At the r2SCAN with semicore states level, an O atom (bonded to 2 In and 1 Ga at 1.86 to 2.14 Å) in amorphous-phase InGaZnO₄ (pristine, quenched model 1) (remark: such values missed their lab check; a learned potential made the glass; the sign means little, as η is near 1) shows a ¹⁷O quadrupolar coupling constant C_Q of 3.71 MHz.
At the r2SCAN with semicore states level, an O atom (bonded to 2 In and 2 Zn at 1.96 to 2.29 Å) in amorphous In-Ga-Zn oxide (In:Ga:Zn = 1:1:2) (defect-free, quenched sample 5) (remark: such values missed their lab check; a learned potential made the glass) shows a ¹⁷O quadrupolar coupling constant C_Q of 1.34 MHz.
At the HSE06 on r2SCAN geometries level, an O atom (bonded to 3 In and 1 Ga at 1.86 to 2.39 Å) in amorphous In-Ga-Zn-O (In:Ga:Zn = 5:1:3) (pristine, quenched model 3) (remark: such values missed their lab check; a learned potential made the glass) shows a ¹⁷O quadrupolar coupling constant C_Q of 2.17 MHz.